At the r²SCAN+rVV10 level, C12H11Br4NO2 in P21 shows a hole mass along the b-axis of 14 mₑ, a m_h* (∥ c) of 17 mₑ and an effective mass of holes normal to the (100) plane of 31 mₑ. According to r²SCAN+rVV10, Ba3OS2 in P-3m1, trigonal has an ab-plane hole mass of 0.99 mₑ and a m_h* (∥ c) of 1.4 mₑ.